First-principles data

crystal	space group	system	theory	remark	result
intermediate of the gas-phase silylation Ta((CH3)3CN)(N(CH3)2)3 + SiHCl3 → Ta((CH3)3CN)(N(CH3)2)2(SiCl3) + HN(CH3)2	-	singlet, whose only reacting bonds are the old Ta-N and the new H-N	PW6B95-D3(BJ)//ωB97X-D3(BJ)	not checked against measurements	relative enthalpy ΔH at 298 K (isolated reactants taken as zero) -20.1 kJ mol⁻¹
α-Al₂O₃	-	N interstitial (Nᵢ), net spin 0 μB at charge +3 and 1 μB at charge +2	DFT-HSE06	the same atoms are lower as another defect; such energies were too low in their lab check	vertical optical emission energy, conduction band to defect, charge +3 before capture 0.99 eV; optical ionization energy (vertical) for hole detrapping from charge +3 7.13 eV
GaInZnO₄	R3m	Al interstitial (Alᵢ), ordered model, charge +3, no free-carrier scattering, 1e20 defects/cm³	HSE06 (partly with r²SCAN force constants) + T-matrix and Boltzmann transport	the same calculation in r2SCAN missed its lab check on dopants that give free carriers; the defect's scattering is probably a little low; the real, disordered material conducts heat much less well	300 K lattice thermal conductivity k⊥c 16.6 W/m·K; κph(300 K) along c 12.0 W/m·K
t-phase ZrO₂ (space group P42/nmc) with 6.25 cation% Sr and 12.5 cation% Ta	-	stress-free, one quasi-random Zr26Ta4Sr2O64 cell	r²SCAN+rVV10	the tetragonal cell is distorted, and is tetragonal only on average; the atoms moved further after the cell was relaxed, which leaves some stress	effective number of nearest neighbors of Ta 5.5; mean bond distance of Ta to its bonded neighbours 1.976 angstrom; effective number of nearest neighbors of Zr 6.2; mean bond distance of Zr to its bonded neighbours 2.135 angstrom; effective number of nearest neighbors of Sr 7.8; mean bond distance of Sr to its bonded neighbours 2.440 angstrom
the gas-phase protolysis TiClI3 + HCl → TiCl2I2 + HI	-	-	r²SCAN-D4//ωB97X-D3(BJ)	the same calculation in ωB97M-V missed its lab check on transition metals' reaction enthalpies	ΔH_rxn at 298 K -11.3 kJ mol⁻¹
Ti₅Si₃	P6₃/mcm	Ge solute, rich limits set by the pure elements or spontaneous vacancies, ignoring other compounds	PBEsol on r²SCAN geometries	not checked against measurements	activation energy for interstitial diffusion at equilibrium under Ti-rich conditions, referenced to the most stable site 4.17 eV; activation energy for interstitial diffusion at equilibrium under Si-rich conditions, referenced to the most stable site 2.47 eV
Mo(110): H₂O₂* → 2 OH*	-	-	rev-vdW-DF2	this method missed its lab check; no saddle, as the path falls straight to the products; a reactant or product has no intact minimum	peak energy of the proposed reaction pathway with respect to the gaseous reactant -0.87 eV
Ge(100)-(2×1), with one OH and one H on each dimer, and every OH on the same side of the row	-	N atom (in C8H25HfN4; bonded to 2 C and Hf; one of 2 alike) of reacted Hf(NMe2)4 (turned into C8H26HfN4O (with H2O from the slab, on Ge and O)), coverage 0.78 per nm²	HSE06 ΔSCF on r²SCAN+rVV10 geometries	not checked against measurements; other products may be lower	N 1s core-electron binding energy shift (ΔCEBE) relative to N coordinated by 2 C and one Hf in the free TDMAH molecule -1.29 eV
clean (110) surface of RuO₂	-	etch step NF3(g) → F (on 1 Ru) + NF2 (on 1 Ru) (NF3 breaking its N-F bond), 1.18 nm² cell	r²SCAN+rVV10	r2SCAN+rVV10's magnetism here may be an artefact	Bader charge of the reacting Ru atom in the activated complex 1.78 e; Bader charge of the reacting N atom in the activated complex 0.67 e; Bader charge of the reacting F atom in the activated complex -0.37 e
O dangling bond (backed by one Al) with F in place of the O near the interface of amorphous Al₂O₃ on monolayer WSe₂	-	1.0 Å into the amorphous Al2O3 from interface 2	HSE06+D3(BJ)	one site in one model; a nearby site is lower; a lower state of another sort isn't counted; includes a wider rearrangement of the stack; the defect moves or rebonds away from this site; not checked against measurements	passivation reaction energy (negative if exothermic) exchanging atoms with F2 molecules and O2 molecules (Fermi level at mid-gap of monolayer WSe2) -2.54 eV
gaseous TiBr3F	-	-	ωB97X-D3(BJ)	-	molecular dipole moment 0.37 D
F on O's site in amorphous In-Ga-Zn oxide (In:Ga:Zn = 3:1:1)	-	mean over sites	DD-PBE0	a learned potential made the glass; not checked against measurements; the sites that gave a value needn't be typical; some of the neutral vacancies are shallow in r2SCAN, and may ionise in a larger cell	Fermi level, counted upwards from the conduction band minimum, at which the ion takes two electrons and parts into a neutral O vacancy and a distant ion (charge +1) 0.50 eV
Ga₂O₃ in the amorphous state	-	one Ar atom, at one cell's bottleneck, in a ring of 5 Ga and 5 O atoms, centred 1.12 Å from the nearest atom of the undisturbed glass, closest contact Ar to O 2.57 Å, at the transition state	r²SCAN+rVV10	a learned potential made the glass; bonds of the glass change; a lower path may be missing	atoms-in-molecules (AIM) charge on argon -0.02 e; maximum atomic displacement of the glass 1.76 angstrom; strain energy E_strain of the host glass 2.71 eV
single Sn_Si defect 0.4 Å beneath the Si-terminated ZrSi₂(021) surface	-	axes c < a < b	RPBE on rescaled rev-vdW-DF2 geometries	the same calculation in rev-vdW-DF2 missed its lab check on pure metals; reference state: not fully relaxed	solute segregation energy (zero at the corresponding site 5.3 Å deep, negative where this site is more stable) -1.08 eV
amorphous In-Ga-Zn oxide (In:Ga:Zn = 2:3:1)	-	O atom (bonded to 2 Ga and 1 Zn; 3.11 Å from the defect) at interstitial H (charge +1; as a hydroxyl; nearest metals Ga at 2.3 Å, Zn at 2.5 Å, In at 2.6 Å, Ga at 3.0 Å and In at 3.2 Å)	HSE06 on r²SCAN geometries	such values missed their lab check; a learned potential made the glass	¹⁷O quadrupolar coupling constant C_Q 4.93 MHz
α-quartz SiO₂(101̄0) with 7.6 vicinal silanols per nm²	-	C atom (in C2H6Al; bonded to 3 H and Al; one of 2 alike) of the adsorbed product of the step O-H* + AlMe3 → O-AlMe2* + CH4, coverage 0.76 per nm²	PBEsol ΔSCF on r²SCAN+rVV10 geometries	not checked against measurements; the product may have lower forms	chemical shift of the carbon 1s binding energy relative to carbon bound to 3 H and Al in vapour-phase trimethylaluminium -0.90 eV
the reaction HCN* → CN* + H* on Ni/Si-terminated NiSi(111)	-	-	r²SCAN+rVV10//rev-vdW-DF2	not checked against measurements	reaction energy at infinite separation of the adsorbed species 0.32 eV
monoclinic ZrO2	P21/c	Nb on Zr's site next to Y on Zr's site, charge +1, spin 1/2, about C1 symmetry, nucleus: Zr with 7 O at 2.07 to 2.19 Å, 2.19 Å from the atom with the most spin	DD-PBE0 on HSE06 geometries	-	quadrupolar coupling constant of ⁹¹Zr -26.1 MHz; atomic spin population (Voronoi partitioning) -0.014 electrons
hexagonal GaN	-	pair made of the N vacancy and Ca incorporated on the Ga sublattice (VN–CaGa), in its lowest form at each charge	DFT-r2SCAN	not checked against measurements	algebraically smallest eigenvalue of Pij, the elastic dipole tensor, in the 0 charge state (positive if the crystal expands) 5.0 eV; intermediate eigenvalue of the elastic dipole tensor in charge state 0 (positive for lattice expansion) 7.0 eV; largest principal value of the elastic dipole tensor in charge state 0 (positive for lattice expansion) 12.5 eV
reaction Ru(C2H5)Cp(CO)2* → Ru(C2H5)Cp(CO)* + CO* on Ru(10-15) precovered with 11.8 H per nm²	-	1.69 nm² cell	rev-vdW-DF2	this method missed its lab check on clean surfaces' barriers; the saddle has no imaginary mode on a rigid slab	forward activation barrier from the adsorbed reactant 0.20 eV; transition-state energy relative to the gas-phase reactant -1.85 eV
distorted, bare (100) slab of cubic TaN	-	C atom (bonded to 3 H and C; one of 4 alike) of intact adsorbed SiH3(NiPr2), coverage 0.65 per nm²	r²SCAN ΔSCF on r²SCAN+rVV10 geometries	not checked against measurements; the thin slab distorts; the surface is metastable, as it has a lower form; the slab is probably too thin, so it may be 0.4 eV off; at best metastable, as a reacted form is lower	C 1s XPS shift, initial-state part (ref. C bonded to 3 H and 1 C in SiH₃(NiPr₂) gas, Φ of adsorbate-free surface added) 0.29 eV
diamond cubic Si	-	pair made of a Ga substitutional and an Au substitutional (GaSi–AuSi), charge 0, spin 1, about C3v symmetry, nucleus: Si with 4 Si at 2.35 to 2.36 Å, 5.94 Å from the atom with the most spin, mean of 6 alike	r²SCAN on HSE06 geometries	the ground state is unsure; the isotropic part lacks core polarization	isotropic HFCC of ²⁹Si -11.2 MHz; axial spin-dipolar term b of the ²⁹Si A-tensor (A∥ = a_iso + 2b) -2.24 MHz
3C-SiC	F-43m	vanadium (V, which isn't a vacancy) on Si's site, 3C polytype, charge -1, spin 1, about Td symmetry, nucleus: C with 3 Si at 1.85 Å and 1 V at 2.02 Å, 2.02 Å from the atom with the most spin, mean of 4 alike	DFT-HSE06	-	smallest-magnitude principal component of the carbon-13 HFC tensor -12.4 MHz; middle principal component of the carbon-13 HFC tensor (ordered by magnitude) -14.0 MHz; principal ¹³C hyperfine coupling constant of largest magnitude -14.0 MHz; core polarisation term of the ¹³C isotropic HFCC 1.95 MHz
carbon-depositing step CCN* → CN* + C* on the (111) face of platinum	-	-	harmonic transition-state theory on RPBE//rev-vdW-DF2	-	lg(k_fwd/s⁻¹) at 200 °C -3.4; lg(k_fwd/s⁻¹) at 300 °C -0.6; lg(k_fwd/s⁻¹) at 400 °C 1.5; log₁₀(k_−1/s⁻¹), reverse step, per site with θ = 1 for each reacting adsorbate, T = 300 °C 6.0